formula, space group, case, functional, remark, electron effective mass [m0]
SrYO2I, I4mm, -, r²SCAN, -, 0.88
Cd2HgSe2Te, Imm2, -, EV93, -, 0.06
SnSeS, P3m1, 2 + 2 superlattice, MVS, -, 0.39
GeO4Ti, I41/a, -, r²SCAN, doubtful, 3.21
LaBrClI, Pm, 3 + 3 superlattice, HSE, -, 1.11
Al2CuLiS2Se2, P-4, periodic 2/2 multilayer, HSE, -, 0.26
GdVO4, I41/amd, -, PBEsol+U, -, 1.09
CaHMgSb, P-6m2, -, TM, doubtful, 0.38